- Na$_2$Ni$_3$O$_5$ (C2/m): r2SCAN+U (remark: the magnetic order is undecided) net magnetic moment μ 0.2 μB/atom